Simulation summary

[ωB97X-D3(BJ)] gaseous W(CO)5(OH2), name: aquapentacarbonyltungsten: largest C-W-O angle = 178 degrees